compound	symmetry	case	functional	remark	result
intermetallic TiZnAl	P6₃/mmc	-2% uniaxial deformation along [11̄00]	BLYP	doubtful	density of states within about 0.2 eV of the Fermi level 0.523 states/eV per atom
intermetallic Co₂AuCuSn₄	P3̄m1	-	PBEsol	-	density of states within about 0.2 eV of the Fermi level 0.604 states/eV per atom; shear modulus (Hill average) 47.98 GPa; Young's modulus (Hill average) 126.7 GPa; elastic constant C11 165.5 GPa; elastic constant C12 98.43 GPa; elastic constant C13 81.58 GPa
intermetallic Sc₂CoRh₃Sn₂	Fmmm	-	r2SCAN+rVV10	-	density of states within about 0.2 eV of the Fermi level 0.572 states/eV per atom
intermetallic CoNi₂Ga	P4/mmm	-	PBEsol	-	density of states within about 0.2 eV of the Fermi level 1.085 states/eV per atom; mean Fermi velocity 2.086 10⁵ m/s; spin polarisation near the Fermi level -68.20 %; shear modulus (Hill average) 75.77 GPa; Young's modulus (Hill average) 202.4 GPa; elastic constant C11 240.5 GPa
ordered Mg₀.₅Zn₁.₅LaAl₂	P4̄m2	-	LDA	-	density of states within about 0.2 eV of the Fermi level 0.299 states/eV per atom
intermetallic Mg₂RhAl₃	R3̄m	pressure: 20 GPa	PBEsol	-	density of states within about 0.2 eV of the Fermi level 0.295 states/eV per atom
Sc3As2Se	P-3m1	-	vdW-DF-cx	-	density of states within about 0.2 eV of the Fermi level 0.289 states/eV per atom
intermetallic NbRu₈	I4/mmm	-	WC	-	density of states within about 0.2 eV of the Fermi level 1.099 states/eV per atom